DFT results

compound; space group; system; theory; remark; work function [eV]
platinum; -; (111)-oriented slab, about 9 Å thick; r2SCAN; -; 5.8
lanthanum iron iridium silicide (LaFeIrSi2); I-4m2; (100) surface plane, 12.2 Å film; PBEsol; -; 4.0
SrSc4Ni5 intermetallic; P4/mmm; (110) surface plane, 4.5 Å film; r2SCAN+rVV10; -; 2.9
Ca3Cu2Al7 intermetallic; C2/m; (100) surface plane, 9.0 Å film; PBEsol; -; 3.6
Ir3Ni intermetallic; -; (100)-oriented slab, about 8 Å thick, with Ru for the outermost Ir; HSE06; -; 5.1
CaMg2Y3 intermetallic; P4/mmm; (110) surface plane, 10.6 Å film; SG4; -; 3.2
Sc5PdNi4 intermetallic; P4/mmm; (110) surface plane, 4.5 Å film; AM05; -; 2.6
Bi2Nb4Si; -; (100)-oriented slab, about 10 Å thick (on the ordered crystal's own axes); PBEsol; -; 4.3
tantalum rhodium phosphide (TaRhP); Pnma; (010) surface plane, 7.5 Å film; HSE06; -; 4.5
Mn2ZrGe2; I4/mmm; (100) surface, 3.8 Å film; HSE06; -; 4.4
TiRuRhIn; F-43m; (110) surface, 8.8 Å film; HISS; -; 4.3
(11-20)-oriented BCaSi surface; P-6m2; 10.6 Å film; HSE06; -; 3.5
(10-10)-oriented GeNb3Si2Ti3 surface; P-62m; 17.7 Å film; HSE06; -; 4.1
TiTaNbIr intermetallic; F-43m; (110) surface plane, 8.9 Å film; r2SCAN+SOC; -; 4.5
TaW4Mo intermetallic; P21/m; (010) surface plane, 8.9 Å film; MS-PBEl; -; 4.6
La4RuIr intermetallic; Cmmm; (100) surface plane, 18.8 Å film; HSE06; -; 2.6
CaHf2Ir2; I4/mmm; (100) surface, 6.6 Å film; optB86b-vdW; -; 4.0
calcium zinc phosphide (CaZnP); C2/m; (110) surface plane, 14.9 Å film; AM05; -; 3.1
S4Se2Sn3; -; neutral point defect V_{Se} in a sheet, 36-atom cell; r2SCAN; doubtful; 4.9
scandium nickel aluminum silicide (Sc2NiAl4Si2); I4/mmm; (001) surface plane, 9.3 Å film; r2SCAN; -; 3.2
La3Pt2NiSn3 intermetallic; -; (10-10)-oriented slab, about 13 Å thick (on the ordered crystal's own axes), with Lu for the outermost La; rVV10; -; 4.0
Fe4Pt4Ni intermetallic; I4/mmm; (100) surface plane, 16.1 Å film; PBEsol; -; 4.9
Y2CuAl3 intermetallic; P3m1; (11-20) surface plane, 6.6 Å film; HSE06; -; 3.9
ZrAuGa intermetallic; -; (11-20)-oriented slab, about 9 Å thick, with Ag for the outermost Au; SOGGA; -; 4.4
Sc5CoNi4 intermetallic; P4/mmm; (110) surface plane, 6.6 Å film; HSE06; doubtful; 3.8
Ta5Mo2; C2/m; (001) surface, 7.2 Å film; optB88-vdW; -; 4.0
Cr3Ru; P4/mmm; (110) surface, 4.0 Å film; r2SCAN+rVV10; doubtful: the run may have ended in a false, metastable or unconverged electronic or spin state; 4.5
Rh5Pd intermetallic; P4/mmm; (101) surface plane, 10.4 Å film; PBEsol; -; 4.9
Mg2YAg intermetallic; F-43m; (110) surface plane, 7.4 Å film; HSEsol+SOC; -; 3.6
iridium palladium silicide (Ir2PdSi2); P4/mbm; (100) surface plane, 7.0 Å film; HSE06; -; 5.0
Sr2CaAg3; P-3m1; (10-10) surface, 9.3 Å film; HSE06; -; 2.7
CoSn intermetallic; -; (10-10)-oriented slab, about 10 Å thick, with Si for the outermost Sn; BEEF-vdW; doubtful; 4.9